W4Se5Te3 in Cm, #8 by PBE+D3(BJ) => shortest W–neighbor distance in the first coordination shell 2.534 Å, distance from tungsten to the furthest atom in its first coordination sphere 2.725 Å
WPtS4 in P2/m, #10 by r2SCAN+rVV10 => shortest W–neighbor distance in the first coordination shell 2.384 Å, distance from tungsten to the furthest atom in its first coordination sphere 2.428 Å